Compound, Symmetry, System, Theory, Result
ScTa2Ru, Immm, -, PET-OMat-S (machine-learned potential), lowest optical phonon frequency at Γ (imaginary shown as negative) 130.1 cm-1
PtCoCu2Al4, I4/mmm, -, rVV10, density of states within about 0.4 eV of the Fermi energy 0.423 states/eV per atom; highest Γ-point phonon frequency of the simulation cell 348.1 cm-1; PtCu₃Al₄–PtCo₃Al₄ mixing energy (Im3̄m endmembers as reference) -4.148 meV atom⁻¹
Ca2VIr3, P63/mmc, "Ti substituting for V, 1 in 6", HISS, density of states within about 0.4 eV of the Fermi energy 0.490 states/eV per atom
CaCuAs, P6̄m2, -, SevenNet-0 (machine-learned potential), compression modulus 66 GPa
MgZrIrIn, F4̄3m, -, SCAN+rVV10, electron effective mass m* 1.05 m_0
La₂PdGa, P4/mmm, -, PBEsol, computed band gap Eg 0.00 eV
IrCu₂(0001) surface, P3̄m1, 12.6-Å-thick slab, PBEsol, electron work function 5.28 eV
Ni₂GeO₄ (nickel orthogermanate), Fd3̄m, "Ni-site Sc (ScNi), on 1 of 8 sublattice sites", PBEsol+DMFT, largest lasting magnetic moment of any d shell in the paramagnetic regime 1.886 μ_B; largest instantaneous d-shell moment m_inst 1.921 μ_B
B₂CS, I4̄2d, -, GW (G0W0@PBEsol), computed band gap Eg 1.97 eV
Mg₂HgZnSe₄(1 0 0) surface, I4̄2m, 14.8-Å-thick slab, HSEsol, valence band maximum below the vacuum level 6.14 eV
Sr₂In₃Bi₂, C2/m, -, LDA, formation enthalpy -0.51 eV per atom
Mg2ScZn, I4/mmm, "(100) surface, 11.3 Å film", PBEsol, electron work function 3.69 eV
PdIn, Pm-3m, "Pt substituting for Pd, 1 in 16", PBEsol, density of states within about 0.4 eV of the Fermi energy 0.345 states/eV per atom
CuAlGe, F4̄3m, "neutral Cu antisite on the Al site (CuAl), 24-atom supercell", r2SCAN, mean radial displacement of the defect's first coordination shell (positive outward) 0.012 Å; largest atomic shift in the host crystal 0.040 Å
NiTi₂O₅(0 0 1) surface, Cmcm, 9.8-Å-thick slab, r2SCAN, CBM depth below vacuum 3.49 eV
CaNiGa₂(1 1 0) surface, Cmcm, 11.2-Å-thick slab, vdW-DF, electron work function 4.16 eV
CoGe (cobalt monogermanide), Pnma, "(1 0 0)-oriented surface, 13.4-Å-thick slab", HSE06, electron work function 4.74 eV
SiBi4Te7, P-3m1, "Sb substituting for Bi (site 1 of 2), 1 in 16", r2SCAN+rVV10, substitution energy E_sub 0.30 eV
CoGe2, -, "(100) film, about 7 Å thick, with Ir for the outermost Co", r2SCAN, density of states within about 0.2 eV of the Fermi energy 0.469 states/eV per atom
InGa2P3, R3, -, HSE06, computed largest eigenvalue gap in the neighborhood of the Fermi level 1.792 eV; computed energy of the lowest unoccupied state relative to the highest occupied state 1.792 eV
La₃Ag₃In(0 0 1) surface, P1̄, 14.6-Å-thick slab, r2SCAN, computed band gap Eg 0.00 eV
AgCu(0 0 1) surface, Cmmm, 6.9-Å-thick slab, PET-MAD-S 1.6 (machine-learned potential), γ_surf 1.38 J/m2
NbMo3S2Se6, P3m1, "neutral Mo vacancy (site 3 of 3), 36-atom cell", r2SCAN+rVV10, density of states within about 0.4 eV of the Fermi energy 0.388 states/eV per atom
Sc6IrSb2, P-62m, "(10-10) surface, 13.2 Å film", HSE06, electron work function 3.15 eV